How well do first-principles methods describe YAG (Y3Al5O12)?

### Lattice thermal conductivity at 300 K
| source | value | notes |
|---|---|---|
| r2SCAN meta-GGA | 9.6 W/(m K) | calculated |
| Boltzmann equation in r2SCAN | 9.6 W/(m K) | calculated |
| measured | 0.13 W/(cm K), or 13 W/(m K) | thermal conductivity, garnet, single crystal |
| measured | 0.107 W/(cm K), or 10.7 W/(m K) | thermal conductivity, garnet, single crystal, 293 K |
| measured | 10 W/(m K) | thermal conductivity, YAG |
| measured | 13.4 W/(m K) | thermal conductivity, garnet |